Computed values

monoclinic V4W5 (space group C2/m, no. 12), (010) surface, 6.5 Å thick film
functional: HSE03
remark: doubtful: it includes the strain energy of another functional's geometry
surface energy: 3.46 J/m²

rhombohedral CsRhSe2 (space group R3m, no. 160), (11-20) surface, 3.9 Å thick film
functional: MACE-MPA-0 (machine-learned potential)
surface energy: 0.23 J/m²